compound, system, theory, isotropic ¹H hyperfine coupling a [MHz], axial ¹H hyperfine coupling b (A∥ = a + 2b) [MHz], net spin on the atom (in its Voronoi cell) [electrons]
AlN, "pair made of a H interstitial and a Zn atom occupying an Al lattice site, charge +1, spin 1/2, about Cs symmetry, nucleus: H with 1 N at 1.01 Å and 1 Zn at 1.85 Å, part of the defect, 2.64 Å from the atom with the most spin", PBEsol on HSE06 geometries, 0.38, 1.31, 0.000